- amorphous phase of InGaZnO4 (270 K/ps quench), O atom (bonded to 2 In, 1 Ga and 1 Zn; 3.52 Å from the defect) at an O vacancy (charge 0; the missing O was bonded to 3 In and 1 Ga; nearest metals In at 1.5 Å, In at 2.1 Å, In at 2.4 Å, Ga at 2.8 Å and In at 3.7 Å): LAK on r²SCAN geometries (remark: such values missed their lab check; a learned potential made the glass) electric quadrupole coupling constant C_Q of the O-17 nucleus 4.50 MHz